BaGa3Al4 (space group P4/mmm) by HSE12 → volume per atom 21 A^3/atom
Sn4PbS2Se3 (space group No. 44), pressure: 2 GPa by r²SCAN → volume per atom 26 A^3/atom
Mg3CdSSeTe2 (space group No. 8), pressure: 4 GPa by r²SCAN → lowest optical-branch frequency at the BZ center (negative for an imaginary mode) 49.37 cm^-1, mean high-frequency relative permittivity 5.079, orientationally averaged refractive index in the long-wavelength limit 2.254
Sr2HfO4 (space group Pbam), +1.5% biaxial strain in the (001) plane by GGA-PBEsol → lowest optical-branch frequency at the BZ center (negative for an imaginary mode) 59.27 cm^-1